Calculated properties

* CuPt-ordered Ga2PAs [R3m], (11-20) surface, 4.0 Å film: HSE06@PBE E_vac − E_VBM 5.83 eV
* GaAlInP3 [P3m1, no. 156], (11-20) surface plane, 5.9 Å film: PBEsol+D3(BJ) E_vac − E_VBM 5.46 eV
* SnGeSi [C2/m, no. 12], (001) surface plane, 10.6 Å film, hydrogen-capped: PBE+D3(BJ) E_vac − E_VBM 4.67 eV
* TiSiO4 [Cmmm, no. 65], (100) surface plane, 9.4 Å film: PBE E_vac − E_VBM 7.43 eV
* MoSeS [P-3m1, no. 164], 2D form, 1 layer: HSE06@PBE (remark: doubtful) E_vac − E_VBM 5.42 eV
* cubic GeTe, (100) surface plane, 12.0 Å film: PBEsol (remark: doubtful: the cell's symmetry or starting geometry may have kept it from a lower structure) E_vac − E_VBM 4.23 eV
* alpha-cristobalite SiO2, (001) surface plane, 7.1 Å film: LDA E_vac − E_VBM 8.37 eV; vs experiment: SiO2 (amorphous): ionisation energy 9.4 eV
* GeSb2Se2Te2 [R3m], sheet, 1 layer: rev-vdW-DF2 (remark: doubtful) E_vac − E_VBM 5.90 eV
* Y2GaInN4 [R-3m, no. 166], (11-20) surface plane, 5.0 Å film: r²SCAN E_vac − E_VBM 3.46 eV
* t-HfO2, (100) surface plane, 5.4 Å film: LDA E_vac − E_VBM 5.12 eV
* Bi2Te3 [R-3m], sheet, 3 layers: rev-vdW-DF2 E_vac − E_VBM 5.19 eV; vs experiment: Bi2Te3 (R-3m): ionisation energy 5.3 eV (photoemission threshold)
* CdI2-type SnSe2, 2D form, 1 layer: PBE+D3 E_vac − E_VBM 6.07 eV
* Si2N2O [Cmc2_1, no. 36], (010) surface plane, 11.1 Å film: PBEsol E_vac − E_VBM 6.63 eV
* 4H-Ge [P6_3/mmc, no. 194], (0001) surface plane, 6.7 Å film, hydrogen-capped: rSCAN E_vac − E_VBM 4.88 eV
* GaAlN2, film, in (11-20) orientation,, about 8 Å thick, with Sc for the outermost Al: PW91 E_vac − E_VBM 4.47 eV
* GeCrTe3, 2D form: rSCAN E_vac − E_VBM 5.13 eV